Computed values

Ge2InTe3 [#71], (001) biaxial strain, ε = +3%
functional: PBEsol
density of states within about 0.2 eV of the Fermi level: 0.417 states/eV per atom
mean in-plane stress, positive in tension: 2.491 GPa

CuLa3PbS7 [#173]
functional: SevenNet-0 (machine-learned potential)
formation energy: -1.45 eV/atom

K2Li2HfS4 [C2/m]
functional: HSE06
remark: doubtful
hole mass (harmonic mean over directions): 0.719 m_e

Fe5Mn2Pd [#99]
functional: MACE-MPA-0 (machine-learned potential)
volume: 12.4 Å³/atom